DFT results

Ba4Ru3O10 (Cmce), In substituting for Ru (site 1 of 2), 1 in 6
functional: r2SCAN+rVV10
remark: doubtful: it includes the strain energy of another functional's geometry
substitutional energy: -0.70 eV

CsKMgPb (Pm, monoclinic), Sb-on-Pb substitution (SbPb), substituted fraction x = 1/12
functional: r2SCAN+SOC
remark: doubtful: it includes the strain energy of another functional's geometry
substitutional energy: -0.72 eV

Ca4Zn3Sn (R-3m, rhombohedral), Au-on-Zn substitution (AuZn) (8-fold site), substituted fraction x = 1/12
functional: BLYP
remark: doubtful: it includes the strain energy of another functional's geometry
substitutional energy: -1.25 eV

InGa2AlAs4 (Pmm2, orthorhombic), Si-on-Ga substitution (SiGa) (site 1 of 2), substituted fraction x = 1/8
functional: r2SCAN+rVV10
remark: doubtful
substitutional energy: 1.64 eV

Y6RhTe2 (P31m, trigonal), S-on-Te substitution (STe), substituted fraction x = 1/6
functional: HSE06 hybrid DFT
substitutional energy: 0.14 eV

HfTaNb2S8, N substituting for S (next to 2 Nb and 1 Ta) in a sheet, 1 in 24
functional: HSE06 hybrid DFT
remark: doubtful: it includes the strain energy of another functional's geometry
substitutional energy: 0.34 eV

delafossite YCuO2 (R-3m, rhombohedral), Rh-on-Cu substitution (RhCu), substituted fraction x = 1/7
functional: r2SCAN+rVV10
substitutional energy: 1.89 eV

Ga7As4Sb3 (P1, triclinic), Se-on-Sb substitution (SeSb) (site 1 of 3), substituted fraction x = 1/6
functional: optPBE-vdW
remark: doubtful: it includes the strain energy of another functional's geometry
substitutional energy: -0.43 eV